First-principles data

tetragonal CdAg₂GeS₄ [I-4, no. 82], ε_biax = +2.25% in the (001) plane by LDA (remark: without LO-TO splitting) → highest optical phonon frequency at Γ 359 1/cm
cubic Zn₃MgTe₄ [P-43m, no. 215], +3% (110) biaxial strain, out-of-plane dimension fixed by r2SCAN (remark: without LO-TO splitting) → highest optical phonon frequency at Γ 246 1/cm
monoclinic Pt₃SnS₈ [C2/m, no. 12] by rVV10 (remark: without LO-TO splitting) → highest optical phonon frequency at Γ 327 1/cm
AlS [P63/mmc] by rVV10 (remark: without LO-TO splitting) → highest optical phonon frequency at Γ 481 1/cm